Computed values

| crystal | space group | case | functional | result |
|---|---|---|---|---|
| AlV₃O₆F₂ | Pmma | temperature: 300 | HSE06 hybrid DFT | τ_4ph⁻¹/τ_tot⁻¹ for heat-carrying phonons at room temperature (HSE06, Boltzmann equation) 5.6 %; MFP below which phonons contribute 50% of κ_lat at room temperature (HSE06, BTE) 25.3 nm |
| NaSbTeO₆ | P312 | - | r²SCAN+rVV10 | net magnetic moment μ 0.00 μB per atom |
| ZnAlSbTe | R3m | - | HSE06 hybrid DFT | formation energy -0.44 eV atom⁻¹ |
| TiNb₄MoSn₂ | P-4m2 | - | r2SCAN meta-GGA | formation energy -0.22 eV atom⁻¹ |